Computed values

At the transition-state theory on rev-vdW-DF2//r²SCAN+rVV10 level, WCl5 adsorbed on methylated a-SiO₂ slab modeling SiOCH, bearing 2.8 Si-CH₃ groups and 1.4 OH groups per nm² (1.45 nm² cell, gas at 10 Pa) (remark: not checked against measurements; one patch of a glass that a learned potential made; the slab may have a lower form) shows a log10 of the fractional coverage of physisorbed or chemisorbed intact molecules in equilibrium with the gas at 250 °C, not counting reactions of -7.4.
According to RPBE on r²SCAN+rVV10 geometries, one Bi atom on a free-standing 1H-MoSe₂ monolayer with a top-bottom Se vacancy pair at the closest possible separation (remark: the same calculation in r2SCAN+rVV10 missed its lab check) has an E_sheet + E_free atom − E_sheet+atom at the most stable site of 1.77 eV, an E_TS (through-sheet penetration, free atom = 0) of 1.00 eV, a relative energy of the deepest site (zero: adatom on pristine sheet) of -1.81 eV and an energy at the top of the pass-through path measured from the adatom state on the pristine monolayer of 0.96 eV.
According to RPBE//rev-vdW-DF2, cyclo[CCCH2CHCCCHCH2] adsorbed on Ir(211) (remark: the same calculation in rev-vdW-DF2 missed its lab check) has a formation energy relative to CH₄(g) and H₂(g) of 10.45 eV.
At the CCSD(T)//ωB97X-D3(BJ) level, gaseous IrOCl2 (name: dichlorooxoiridium) (remark: not checked against measurements) shows a first vertical ionization energy of 9.65 eV, an IE_ad of 9.58 eV, an adiabatic electron affinity EA_ad of 2.80 eV and an anion VDE of 3.25 eV.
At the r²SCAN+rVV10 level, the removal of one surface atom as GeI(g) on Si₀.₅Ge₀.₅(100)-(2×1), one H on each dimer atom, with 4.9 H nm⁻² subsequently substituted by I (1.23 nm² cell) (remark: not checked against measurements; an upper bound; one random arrangement of the alloy) shows an E_removal (easiest site found, any ligands from the surface) of 4.89 eV.
According to r²SCAN on r²SCAN+rVV10 geometries, an N atom (in C9H17N2Zr; bonded to 2 C and Zr, and to Zn of the surface; one of 2 alike) of reacted ZrCp(NMe2)3 (split into C9H17N2Zr (on O and Zn) and C2H6N (on Ga)) on clean surface of InGaZnO₄ in the amorphous phase (coverage 0.86 per nm²) (remark: one small patch, and a learned potential made the glass; other products may be lower) has an atoms-in-molecules (AIM) charge on N in the ground state of -1.29 e, a final-state partial charge on N from Bader analysis, including the charge of the core hole of -1.21 e, an adsorbate Bader electron gain in the core-hole state (overstates charge transfer) of 0.24 and a CLS_max − CLS_min for N 1s over like atoms (initial state) of 0.27 eV.
According to ωB97M-V//ωB97X-D3(BJ), the gas-phase dissociation Zr(OiPr)3⁺ → Zr(OiPr)2⁺ + OiPr (remark: not checked against measurements) has a ΔE of dissociation at 0 K of 5.16 eV.
At the DFT (PBEsol) level, Y vacancy in Al2Y (Fd-3m) (remark: the same calculation in r2SCAN missed its lab check on diffusion in compounds) shows an effective E_f of the defect in stoichiometric material at 300 °C of 1.90 eV.
At the B3LYP-D4/C-PCM level, the first intermediate in the aqueous cleavage of the Si-Si bond of SiH(GeH3)(SiH3)-SiH3 (a cluster model of SiGe) by F⁻ (3 further explicit waters, etchant at 1 mol/L, associative path; at this point: adduct) shows a distance between the central Si and the leaving Si of 2.340 Å, a d(Si–F) of the new bond of 1.910 Å and an angle between the newly formed bond and the leaving-group bond of 93 degrees.
At the r²SCAN with HSE06 band edges level, a Ru dopant on a Ta site in ferroelectric lithium metatantalate (in the growth that favours it most, with chemical potentials relative to the elements of -1.39 eV for Ru and -8.51 eV for Ta) (remark: not checked against measurements) shows an E_f(q = +3, E_F = E_VBM) of -3.57 eV, an E_f(q = +2, E_F = E_VBM) of -2.34 eV, an E_f(q = +1, E_F = E_VBM) of -0.99 eV, an E_f(q = 0, E_F = E_VBM) of 0.59 eV, an E_f(q = -1, E_F = E_VBM) of 3.69 eV and an E_f(q = -2, E_F = E_VBM) of 7.32 eV.
According to ωB97X-D3(BJ), gaseous ZnEt(NiPr2) (name: (diisopropylamido)(ethyl)zinc) has a Zn Hirshfeld charge of 0.47 e, a q_Hirshfeld(Et) of -0.23 e and a Hirshfeld charge on the diisopropylamido ligand of -0.24 e.
According to ωB97X-D3(BJ), gaseous n-Si4H10⁺ (doublet, cation of: tetrasilane) has a minimum Si-H bond length of 1.477 Å, a greatest internuclear distance among the silicon–hydrogen bonds of 1.483 Å and a bond distance R(Si-Si) of 2.389 Å.
According to r²SCAN+rVV10//rev-vdW-DF2, the reaction AlClI2* → AlI2* + Cl* on Al-terminated Al3Ti(110) (remark: this method puts whole depositions too far uphill) has a reaction energy relative to isolated adsorbed species, without coadsorbate interactions of 0.11 eV.
At the hybrid DFT (HSE06) level, interstitial H in zinc-blende ZnS (in its lowest form at each charge) (remark: not checked against measurements) shows a charge-state transition level (1+/1−) referenced to the VBM of 2.26 eV, a shift per unit pressure of the (+1/-1) defect level measured from the valence band edge, E_T − E_V of -33 meV/GPa and a pressure coefficient of E_C − ε(+1/-1) of 96 meV/GPa.
At the r²SCAN-D4//PBE0-D3(BJ) level, the gas-phase reaction Sn(OMe)4 → SnH(OMe)3 + HCHO (remark: not checked against measurements) shows a ΔH‡ (298 K), one step of 187.6 kJ mol⁻¹.
At the DFT (PBEsol) level, anatase TiO₂ co-doped with 1 Y and 1 Ta on Ti sites per 8 formula units (lowest arrangement found, stress-free, space group P1, the ideal anatase cell's axes a ≤ b) (remark: not checked against measurements; the cell is polar, so this may be a frozen ferroelectric's response; includes local shifts around the defects) shows an ionic polarization P_ion (nominal charges) of 5.0 μC/cm2.
At the r²SCAN+rVV10//rev-vdW-DF2 level, the dissociation of adsorbed SiHN(CH₃)₂ to adsorbed N(CH₃)₂ and SiH on Si-terminated TiSi(210) (lattice constants b < c < a) (remark: not checked against measurements) shows a reaction energy relative to isolated adsorbed species, without coadsorbate interactions of 0.66 eV.
According to PW6B95-D3(BJ)//ωB97X-D3(BJ), the post-reaction complex of the gas-phase protolysis Pt(CH₂CHCH₂)₂ + HCOOH → Pt(CH₂CHCH₂)(HCOO) + CH₃CHCH₂ (singlet) (remark: not checked against measurements) has a H − H(separated reactants) at 298 K of -54.2 kJ mol⁻¹.
At the hybrid DFT (HSE06) level, a N dopant on an O site paired with a N dopant on an O site in wurtzite zinc monoxide (charge -1, spin 1/2, about Cs symmetry, nucleus: O with 4 Zn at 1.97 to 2.00 Å, 3.25 Å from the atom with the most spin, mean of 2 alike) shows a spin-up minus spin-down p occupation in the atom's PAW sphere of 0.013 electrons.
According to r²SCAN+rVV10, a single platinum atom on the (110) face of tungsten (unreacted with the surface) (remark: this method missed its lab check) has an atomic binding energy to the surface, referenced to the atom in vacuum (positive if bound) of 6.88 eV.
According to B2GP-PLYP-D3(BJ)//ωB97X-D3(BJ), the gas-phase dissociative electron attachment e⁻ + LaH(NHMe)2 → La(NHMe)2 + H⁻ (remark: not checked against measurements) has a thermochemical reaction threshold ΔE(0 K) of 2.28 eV.
According to r²SCAN on r²SCAN+rVV10 geometries, one H2 molecule in amorphous Al₃O₃N network (at one cell's lowest site, centred 2.27 Å from the nearest atom of the undisturbed glass, closest contact H to O 2.07 Å) (remark: not checked against measurements; a learned potential made the glass; for the intact gas, which may also react with the glass) has a ΔE_sol (free gas → dissolved state, negative if exothermic) of 0.54 eV.
At the LC-ωPBE-D3(BJ)/SMD//B3LYP-D4 level, the aqueous cleavage of the Si-O bond of Si(OH)F2-OSiH3 (a cluster model of SiO2) by HF2⁻ (3 further explicit waters, etchant at 1 mol/L, associative path) (remark: this method missed its lab check) shows a relative Gibbs energy of the pre-reactive complex (25 °C, separated reactants as zero) of 16.2 kJ mol⁻¹, a relative Gibbs energy of TS1 (Si-F formation, 25 °C, separated reactants taken as zero) of 33.9 kJ mol⁻¹, a Gibbs free energy of the first intermediate (adduct) relative to the separated reactants at 25 °C of 0.0 kJ mol⁻¹, a Gibbs free energy of TS2 (Si–F bond formation with H transfer) relative to the separated reactants at 25 °C of 36.0 kJ mol⁻¹, a ΔG(IM2) relative to isolated reactants (adduct, T = 25 °C) of 17.8 kJ mol⁻¹ and a relative free energy ΔG of the adduct INT3 at 25 °C with the separated reactants as reference of 6.1 kJ mol⁻¹.
According to ωB97M-V//ωB97X-D3(BJ), the gas-phase dissociative ionization e⁻ + GaMe2(NHMe) → GaMe2⁺ + NHMe + 2 e⁻ (remark: not checked against measurements) has a thermochemical reaction threshold ΔE(0 K) of 9.54 eV.
According to DFT (r2SCAN), S substituting for Si at the coincidence interface of Si-terminated CoSi2(111) with Ru(0001) (substituting for Si 1.0 Å from the interface plane, one solute atom per 0.86 nm², matched at 7:13 surface cells, rotated by 5.2°, Ru strained by 2% and 2%) (remark: not checked against measurements; an idealized interface, with no sites tried inside the Ru) has an energy of the segregated solute minus that of the solute on a substitutional site in bulk CoSi₂ of -0.33 eV.
According to DFT (r2SCAN), the vacancy-mediated Rh self-diffusion jump in Rh (elemental rhodium) (Fm-3m) (2.69 Å jump with fractional vector 0, 0.5, 0.5) (remark: not checked against measurements) has an activation barrier for the jump of 1.83 eV.
According to rev-vdW-DF2//r²SCAN+rVV10, the reaction HfCp(NMe2)3 → C11H22HfN3* + H* (by C-H scission; HfCp(NMe2)3 = (cyclopentadienyl)tris(dimethylamido)hafnium) at a full inhibitor layer of methanethiol (bound by MeSH → CH3S* + ½ H2; 6.3 per nm²) on pristine Ru(0001) (1.57 nm² cell) (remark: not checked against measurements; an unconfirmed saddle; the inhibitors move aside, over an unknown barrier) has a transition-state level, with the zero of energy at the separated reactants of 1.34 eV, an E_a from the adsorbed state of 1.89 eV and a ΔE‡ shift of the TS level by the inhibitor (inhibited − uninhibited, best site on each) of 3.67 eV.
According to r²SCAN+rVV10, the etch step SF6(g) → 4 F (each on 3 Mo) + SF2 (on 2 Mo) (SF6 breaking its S-F bond) on pristine Mo(110) surface (1.12 nm² cell) has a ΔZPE of activation from the adsorbed state of -0.09 eV, a change in zero-point energy from the separated reactants to the transition state of -0.09 eV, a ZPE correction to the adsorption energy before reaction of 0 eV and a ZPVE correction to ΔE_rxn (product relative to separated reactants) of -0.19 eV.
According to rev-vdW-DF2, solid Nb(C5Me5)(C7H7) (C7H7 has SMILES C1=CC=C[CH-]C=C1) (molecular crystal, space group Pnma, 4 formula units per primitive cell, hypothetical packing copied from the Ta analogue, an ordered model of a disordered crystal) has a mean bond length ⟨d(Nb–C)⟩ of 2.350 Å, a closest approach of carbon and hydrogen atoms in different molecules of 2.78 Å, a minimum intermolecular H–H distance of 2.25 Å and a minimum intermolecular C–C distance of 3.52 Å.
At the r²SCAN + harmonic transition-state theory level, regular O atom near the a-HfO₂/a-InGaZnO₄ interface (2.0 Å into the amorphous InGaZnO4 from interface 2, total charge +1, reaction: O-H → H on another O, sought towards the channel's middle) (remark: one path at one site in one model; may include a change elsewhere in the stack; more than one step, with one saddle converged; only H's modes are counted; no tunnelling; not checked against measurements) shows a hydrogen-to-deuterium isotope effect on the forward reaction rate at 125 °C of 2.5, a hydrogen-to-deuterium isotope effect on the forward reaction rate at 400 °C of 1.8, a hydrogen-to-deuterium isotope effect on the backward reaction rate at 125 °C of 3.4 and a hydrogen-to-deuterium isotope effect on the backward reaction rate at 400 °C of 2.2.
At the hybrid DFT (HSE06) level, interstitial molecular H₂ in amorphous indium gallium oxide (In:Ga = 1:5) (mean over sites beside voids, Fermi level at the conduction band minimum, against H2 gas) (remark: a learned potential made the glass; not checked against measurements) shows a formation energy of the 0 charge state without dissociation of H₂ of 0.26 eV.
At the DFT (r2SCAN) level, an O atom (bonded to 1 In and 3 Zn; 3.80 Å from the defect) at an O vacancy holding one H (charge +1; as H on metal; the missing O was bonded to 2 In and 1 Zn; nearest metals In at 1.8 Å, Zn at 1.9 Å, In at 2.1 Å, In at 3.3 Å and Zn at 3.4 Å) in a-InGaZnO (In:Ga:Zn = 3:1:1) (remark: such values missed their lab check; a learned potential made the glass; includes a lasting rearrangement of the glass; the sign means little, as η is near 1) shows a C_Q (e²qQ/h) of ¹⁷O of 2.59 MHz and an asymmetry η_Q of the quadrupole coupling tensor of 0.96.